Simulation summary

Crystal  Space group  Case  Theory  Result
Mg2BiN  P63/mmc  -  DFT (r2SCAN)  volume 17.6 Å³ per atom
calcium orthostannate  Pmc21  -  DFT (r2SCAN)  net magnetic moment 0.00 μB per atom
CaCd3Ti2Sn2O12 (1-12)  P1  -  DFT (r2SCAN)  surface energy 1.28 J/m²
AgRh2Ir3As4Te8  P-3  -  r2SCAN+rVV10  shear modulus 68 GPa; Young's modulus 172 GPa
SbICl2  Pnma  -  r2SCAN+rVV10  share of the positive part of the expansion at 300 K that modes with a negative Grüneisen parameter cancel, by r2SCAN 3 %
Hf3Ta2Si3B (10-10)  P63/mcm  -  DFT (r2SCAN)  work function 4.75 eV
ScRhTe  F-43m  -  Meep, on r2SCAN with the gap of HSE06  wire-grid extinction ratio at 365 nm 34.0 dB; wire-grid transmittance at 365 nm 64 %
La2O2(O2)  C2/m  -  hybrid DFT (HSE06)  lattice thermal conductivity along a at 300 K by the Boltzmann equation in HSE06 8.75 W/(m K); lattice thermal conductivity along b at 300 K by the Boltzmann equation in HSE06 8.54 W/(m K); lattice thermal conductivity along c at 300 K by the Boltzmann equation in HSE06 6.11 W/(m K); free path beyond which half of the heat is carried at 300 K by the Boltzmann equation in HSE06 28.6 nm; mean lattice thermal conductivity with one isotope of each element at 300 K by the Boltzmann equation in HSE06 7.89 W/(m K); share of the heat-carrying phonons' scattering that is by four-phonon collisions at 300 K by the Boltzmann equation in HSE06 5.0 %
Be2Ge5N8  Pmn21  -  DFT (r2SCAN)  shear modulus 115 GPa; Young's modulus 284 GPa
YB  R-3m  -  DFT (r2SCAN)  phonon-limited resistivity at 300 K along the best direction in r2SCAN 37.87 μΩ cm; ratio of the highest to the lowest resistivity by direction in r2SCAN 1.54; phonon-limited resistivity at 77 K by Ziman's formula in r2SCAN 5.58 μΩ cm; rise of the phonon-limited resistivity with temperature at 300 K in r2SCAN 0.398 % per K; Drude lifetime of the electrons at 300 K in r2SCAN 6.6 fs; plasma energy in r2SCAN 4.16 eV
Zr2O (0001)  P-31m  -  DFT (r2SCAN)  work function 3.87 eV
Ag3Ru4Te8SBr  P21  gap: own, wavelength: 365, period: 100, width: 30, height: 150  r2SCAN+rVV10, with independent particles  film's refractive index n at 365 nm 3.52; film's extinction coefficient k at 365 nm 2.54
spinel magnesium thioaluminate  -  -  r2SCAN+rVV10  density 2.62 g/cm³; energy above competing phases 17 meV/atom; cohesive energy 4.48 eV/atom
Ti3Se  I-4  -  DFT-PBEsol  volume 15.8 Å³ per atom
PtTe8 (001)  Fmmm  -  r2SCAN+rVV10  work function 4.54 eV
TlYTe2  R-3m  -  r2SCAN+rVV10  volume 34.3 Å³ per atom